ZrPb2 [P6222], (20-21) surface / r2SCAN / electron work function: 3.90 eV
HfZr2Ge [P42/n], (211) surface / r2SCAN / electron work function: 4.05 eV
C15 HfW2 [Fd-3m], (211) surface / r2SCAN / electron work function: 4.03 eV
antiperovskite PtCu3N, (110) facet / r2SCAN / electron work function: 4.76 eV
hexagonal Ti3V2Si3 [P63/mcm], (10-12) facet / r2SCAN / electron work function: 4.25 eV
orthorhombic Mo2P [Pnma], (012) facet / r2SCAN / electron work function: 4.36 eV
orthorhombic Zr2Sn [Pnma], (012) facet / r2SCAN / electron work function: 3.93 eV
CaCu5-type ThNi5, (11-21) facet / r2SCAN / electron work function: 4.01 eV
trigonal Y5Cu4Bi3 [P-3m1], (01-14) facet / r2SCAN / electron work function: 3.63 eV
α-PdSn2, (116) facet / r2SCAN / electron work function: 4.44 eV
hexagonal Hf2In [P63/mmc], (21-30) facet / r2SCAN / electron work function: 3.61 eV
orthorhombic Mg2Zn [Ibam], (100) facet / r2SCAN / electron work function: 3.56 eV
monoclinic Sc2ZrNi2 [C2/m], (001) facet / r2SCAN / electron work function: 3.44 eV
FeGa2 [P4/mmm], (101) surface / r2SCAN / electron work function: 4.51 eV
rhombohedral GdRh3 [R-3m], (10-11) facet / r2SCAN / electron work function: 3.21 eV
orthorhombic TiReB3 [Cmcm], (111) facet / PBEsol / electron work function: 4.61 eV
cubic Laves phase TaCr2, (331) facet, nonmagnetic calculation / r2SCAN / electron work function: 4.08 eV
orthorhombic Pd6PtAu2Hg9 [Cmmm], (100) facet / r2SCAN / electron work function: 4.56 eV
tetragonal TbBiTe [P4/nmm], (001) facet / r²SCAN+rVV10 / electron work function: 5.41 eV
CsPd2Rh2O8 [P42/m], (130) surface / r2SCAN / electron work function: 5.80 eV
Mn2Cu2Sn3 [Pnma], (100) surface / r2SCAN / electron work function: 4.53 eV
orthorhombic MnAs2 [Pnnm], (011) facet / r2SCAN / electron work function: 4.92 eV
orthorhombic VPtB3 [Cmcm], (151) facet / PBEsol / electron work function: 5.03 eV
KRh4Ga2Bi2 [P4/mmm], (001) surface / r2SCAN / electron work function: 2.26 eV
cubic WC [Pm-3m], (100) facet / r2SCAN / electron work function: 3.71 eV [expt.: WC (P-6m2): work function 4.3 eV (approximate value)]
orthorhombic LaPtGa2 [Cmcm], (112) facet / r2SCAN / electron work function: 3.48 eV
Nb2Co3Ge [P63/mmc], (10-11) surface / r2SCAN / electron work function: 3.98 eV
tetragonal NiPd5 [P4/nmm], (102) facet / r2SCAN / electron work function: 4.77 eV
orthorhombic OsInGa2 [Pmn21], (210) facet / r²SCAN+rVV10 / electron work function: 4.42 eV
Ta4WGe3 [I4/mcm], (411) surface / r2SCAN / electron work function: 4.22 eV
hexagonal W2OsN [P-6m2], (0001) facet / r2SCAN / electron work function: 5.76 eV
cubic MnCo10B3 [Fm-3m], (100) facet / r2SCAN / electron work function: 4.36 eV